DFT results

Formula  System  Functional  Remark  Result
amorphous HfO2 with 6.7 OH/nm²  MoCl5 adsorbed on a full inhibitor layer of acetylacetone (enol) (bound by Hacac + OH* → C5H7O2* + H2O; 3.3 per nm²), 1.19 nm² supercell  transition-state theory on rev-vdW-DF2//r2SCAN+rVV10  not checked against measurements; an electron may have moved between the precursor and the surface; one patch of a glass that a learned potential made; the adsorbed precursor is ionized, so this holds only at about one per cell; with estimated vibrations  Arrhenius activation energy of molecular desorption (400 °C) 0.69 eV; log10 of the rate constant of molecular desorption in s⁻¹ (250 °C) 9.7; log10 of the rate constant of molecular desorption in s⁻¹ (400 °C) 11.2; log10 of the rate constant of molecular desorption in s⁻¹ (550 °C) 12.1
amorphous SiO2 with 4.1 OH/nm²  (ethylcyclopentadienyl)(pyrrolyl)ruthenium adsorbed on a full inhibitor layer of (dimethylamino)trimethylsilane (bound by SiMe3(NMe2) + H* → SiC3H9* + C2H7N; 2.8 per nm²), less one molecule per cell,, 1.45 nm² supercell  transition-state theory on ωB97M-V//r2SCAN+rVV10  not checked against measurements; one patch of a glass that a learned potential made; the slab has a lower form; with estimated vibrations  Arrhenius activation energy of molecular desorption (250 °C) 0.73 eV; log10 of the rate constant of molecular desorption in s⁻¹ (150 °C) 9.3; log10 of the rate constant of molecular desorption in s⁻¹ (250 °C) 11.0; log10 of the rate constant of molecular desorption in s⁻¹ (350 °C) 12.1